Ag2GeTe2Se (Cmc2_1) by r2SCAN+rVV10 -> volume 28.8 Å3/atom
tantalum disilicide (P4/nmm), at the lattice parameters of TaGe2 by DFT-PBEsol -> ρab (phonon-limited, 300 K) 32.35 μΩ-cm, phonon resistivity ρph parallel to c at T = 300 K 63.34 μΩ-cm, λe-ph 0.573, electronic MFP λe (T = 300 K) 4.269 nm [observed: unstrained TaSi2 (CrSi2 type, P6222): resistivity = 40.1 μΩ cm (single crystal, in the basal plane, 298 K); unstrained TaSi2 (P6222): resistivity = 20.2 μΩ cm (single crystal, along c, 293 K)]